Computed values

When tetragonal PtAu$_{2}$Zn$_{3}$ (No. 123) is calculated with PBEsol, the volume per atom is 14.9 Å3/atom.